Computed values

Calculations on Ba$_{2}$MgSb$_{2}$ in Ibam (evaluated at temperature T = 300 K) with r²SCAN+rVV10 yield a median free path (heat carriers) of 17 nm, a median speed (heat carriers) of 1.6 km/s and a median lifetime (heat carriers) of 9.9 ps.
With DFT-r2SCAN, we obtain for AlLaO$_{3}$ in Cmcm (evaluated at temperature T = 600 K) a median free path (heat carriers) of 19 nm, a median speed (heat carriers) of 3.1 km/s and a median lifetime (heat carriers) of 4.7 ps.
With DFT-r2SCAN, we obtain for Cu$_{3}$FeS$_{4}$ in P$\bar{4}$3m (evaluated at temperature T = 300 K) a median free path (heat carriers) of 120 nm, a median speed (heat carriers) of 2.1 km/s and a median lifetime (heat carriers) of 61 ps.
Calculations on Ir$_{7}$Ta in Fm$\bar{3}$m (evaluated at temperature T = 600 K) with DFT-r2SCAN yield a median free path (heat carriers) of 18 nm, a median speed (heat carriers) of 2.1 km/s and a median lifetime (heat carriers) of 8.8 ps.
Calculations on As$_{2}$O$_{6}$Sr in P$\bar{3}$1m (evaluated at temperature T = 300 K) with DFT-r2SCAN yield a median free path (heat carriers) of 30 nm, a median speed (heat carriers) of 3.5 km/s and a median lifetime (heat carriers) of 9.8 ps.
With r²SCAN+rVV10, we obtain for FH$_{6}$NaO$_{6}$Te in R3 (evaluated at temperature T = 300 K) a median free path (heat carriers) of 15 nm, a median speed (heat carriers) of 2.5 km/s and a median lifetime (heat carriers) of 6.0 ps.
With DFT-r2SCAN, we obtain for BaO$_{7}$SrTa$_{2}$ in Immm (evaluated at temperature T = 300 K) a median free path (heat carriers) of 13 nm, a median speed (heat carriers) of 2.6 km/s and a median lifetime (heat carriers) of 4.8 ps.
With DFT-r2SCAN, we obtain for CaO$_{4}$Ru in Pbcn (evaluated at temperature T = 300 K) a median free path (heat carriers) of 7.7 nm, a median speed (heat carriers) of 2.2 km/s and a median lifetime (heat carriers) of 3.6 ps.
With r²SCAN+rVV10, we obtain for Se$_{2}$Sn in R$\bar{3}$m (evaluated at temperature T = 300 K) a median free path (heat carriers) of 31 nm, a median speed (heat carriers) of 2.3 km/s and a median lifetime (heat carriers) of 10 ps.
With r²SCAN+U, we obtain for As$_{2}$CoO$_{6}$ in P$\bar{3}$1m (evaluated at temperature T = 600 K) a median free path (heat carriers) of 18 nm, a median speed (heat carriers) of 3.8 km/s and a median lifetime (heat carriers) of 4.8 ps.
With r²SCAN+rVV10, we obtain for BiCa$_{3}$P in Pnma (evaluated at temperature T = 300 K) a median free path (heat carriers) of 4.1 nm, a median speed (heat carriers) of 1.9 km/s and a median lifetime (heat carriers) of 2.0 ps.
With r²SCAN+rVV10, we obtain for In$_{2}$S$_{3}$SeZn in P1 (evaluated at temperature T = 600 K) a median free path (heat carriers) of 47 nm, a median speed (heat carriers) of 2.2 km/s and a median lifetime (heat carriers) of 20 ps.
With DFT-r2SCAN, we obtain for AlLa$_{3}$O$_{6}$ in Cmc2$_{1}$ (evaluated at temperature T = 600 K) a median free path (heat carriers) of 17 nm, a median speed (heat carriers) of 2.7 km/s and a median lifetime (heat carriers) of 4.6 ps.
With r²SCAN+U, we obtain for double perovskite CoFeLa$_{2}$O$_{6}$ in R$\bar{3}$ (evaluated at temperature T = 600 K) a median free path (heat carriers) of 1.6 nm, a median speed (heat carriers) of 2.5 km/s and a median lifetime (heat carriers) of 0.80 ps.
With DFT-r2SCAN, we obtain for BaFMnP in P4/nmm (evaluated at temperature T = 600 K) a median free path (heat carriers) of 20 nm, a median speed (heat carriers) of 2.2 km/s and a median lifetime (heat carriers) of 8.6 ps.
With r²SCAN+U, we obtain for Ba3NiRu2O9 in P63/mmc (at 600 K) a median free path (heat carriers) of 11 nm, a median speed (heat carriers) of 2.7 km/s and a median lifetime (heat carriers) of 4.0 ps.
Calculations on ordered In$_{0.125}$Ga$_{0.875}$N in Cm (evaluated at temperature T = 600 K) with DFT-r2SCAN yield a median free path (heat carriers) of 170 nm, a median speed (heat carriers) of 3.7 km/s and a median lifetime (heat carriers) of 38 ps.
Calculations on MgO$_{5}$Ti$_{2}$ in C2/c (evaluated at temperature T = 600 K) with DFT-r2SCAN yield a median free path (heat carriers) of 12 nm, a median speed (heat carriers) of 4.2 km/s and a median lifetime (heat carriers) of 2.2 ps.
Calculations on Ni$_{3}$S$_{8}$Ta$_{2}$ in Pbam (evaluated at temperature T = 300 K) with DFT-r2SCAN yield a median free path (heat carriers) of 110 nm, a median speed (heat carriers) of 2.4 km/s and a median lifetime (heat carriers) of 38 ps.
Calculations on CaTaO2N in Pmc21 (at 300 K) with DFT-r2SCAN yield a median free path (heat carriers) of 19 nm, a median speed (heat carriers) of 3.1 km/s and a median lifetime (heat carriers) of 6.1 ps.
Calculations on BF$_{3}$Fe$_{3}$O$_{3}$ in P6$_{3}$/m (evaluated at temperature T = 300 K) with r²SCAN+U yield a median free path (heat carriers) of 33 nm, a median speed (heat carriers) of 2.8 km/s and a median lifetime (heat carriers) of 10 ps.
Calculations on O$_{3}$ScY in R$\bar{3}$ (evaluated at temperature T = 600 K) with DFT-r2SCAN yield a median free path (heat carriers) of 34 nm, a median speed (heat carriers) of 3.8 km/s and a median lifetime (heat carriers) of 6.5 ps.
With DFT-r2SCAN, we obtain for Ca$_{5}$P$_{6}$Sn$_{2}$ in Pbam (evaluated at temperature T = 600 K) a median free path (heat carriers) of 8.3 nm, a median speed (heat carriers) of 2.6 km/s and a median lifetime (heat carriers) of 2.7 ps.
Calculations on Li$_{8}$Nb$_{7}$O$_{24}$Ta in R3 (evaluated at temperature T = 600 K) with DFT-r2SCAN yield a median free path (heat carriers) of 7.6 nm, a median speed (heat carriers) of 3.5 km/s and a median lifetime (heat carriers) of 2.2 ps.